First-principles data

r2SCAN+rVV10 gives monoclinic RbI3Cl2 in P21/m a density of 3.95 g/cc and a cohesive energy E_c of 2.16 eV per atom. optB86b-vdW gives Li2H in P-3m1 a density of 0.71 g/cc, a formation energy with respect to competing phases of 50 meV/atom and a density of states at the Fermi level of 0.17 per eV per atom. r2SCAN meta-GGA gives Ba2PbO3 in Cm a density of 7.13 g/cc and a cohesive energy E_c of 4.83 eV per atom. r2SCAN meta-GGA predicts that trigonal LiW3O9 in P-3m1 has a density of 7.01 g/cc, a formation energy with respect to competing phases of 39 meV/atom, a cohesive energy E_c of 6.23 eV per atom and a density of states at the Fermi level of 0.13 per eV per atom. r2SCAN meta-GGA predicts that Ti2MoSn in Fm-3m has a density of 7.58 g/cc, a cohesive energy E_c of 4.84 eV per atom and a density of states at the Fermi level of 0.314 per eV per atom. r2SCAN meta-GGA gives cubic Li6MgBr6Cl2 in Fm-3m a density of 3.25 g/cc, a formation energy with respect to competing phases of 16 meV/atom and a cohesive energy E_c of 3.26 eV per atom. r2SCAN+rVV10 gives BaH2 in P42/mnm a density of 3.12 g/cc, a formation energy with respect to competing phases of 206 meV/atom and a cohesive energy E_c of 2.75 eV per atom. As measured, BaH2 (Pnma) has a density of 4.2 g/cm³ (273 K). r2SCAN+rVV10 predicts that trigonal InSnPS in P3m1 has a density of 4.50 g/cc, a formation energy with respect to competing phases of 94 meV/atom and a cohesive energy E_c of 3.53 eV per atom. r2SCAN meta-GGA gives tetragonal Tb3Rh4In in P4/mmm a density of 10.96 g/cc, a formation energy with respect to competing phases of 34 meV/atom and a density of states at the Fermi level of 0.30 per eV per atom. r2SCAN+rVV10 gives monoclinic Tl2Ge2Te3 in C2 a density of 7.14 g/cc, a formation energy with respect to competing phases of 91 meV/atom and a cohesive energy E_c of 3.03 eV per atom. r2SCAN meta-GGA gives CdTc2O8 in P-3m1 a density of 3.69 g/cc, a formation energy with respect to competing phases of -132 meV/atom and a cohesive energy E_c of 4.79 eV per atom. r2SCAN meta-GGA gives Cs2NaScH6 in Fm-3m a density of 3.09 g/cc, a formation energy with respect to competing phases of 21 meV/atom and a cohesive energy E_c of 2.43 eV per atom.